r2SCAN meta-GGA gives Ho5In3 (I422) (remark: 4f moments left out) a total magnetic moment per atom of 0.11 Bohr magnetons per atom.
r²SCAN+U gives Sr2NiCoO6 (I4/mmm) a total magnetic moment per atom of 0.31 Bohr magnetons per atom.
DFT (PBE) gives YTa2Nb2N5 (R-3m) a total magnetic moment per atom of 0.00 Bohr magnetons per atom.
r2SCAN meta-GGA gives Na5VO4F2 (P2_1) a total magnetic moment per atom of 0.00 Bohr magnetons per atom.
r²SCAN+U gives manganese metagermanate (R3c) a total magnetic moment per atom of 0.00 Bohr magnetons per atom.
r²SCAN+rVV10 gives KPdGe2 (R-3m) a total magnetic moment per atom of 0.00 Bohr magnetons per atom.
r²SCAN+rVV10 gives LiIn5Se4S4 (F-43m) a total magnetic moment per atom of 0.00 Bohr magnetons per atom.
DFT (PBE) gives Cs3MgInSn3 (Pmn21) a total magnetic moment per atom of 0.00 Bohr magnetons per atom.
HSE06 hybrid DFT gives zinc-blende aluminum phosphide a total magnetic moment per atom of 0.00 Bohr magnetons per atom.
r²SCAN+U gives CdNi2O4 (I41/a) a total magnetic moment per atom of 0.29 Bohr magnetons per atom.
DFT (PBE) predicts that TlBOF2 (Pnma) has a total magnetic moment per atom of 0.00 Bohr magnetons per atom.
PBE0 gives cubic fluoroperovskite sodium trifluoroberyllate a total magnetic moment per atom of 0.00 Bohr magnetons per atom.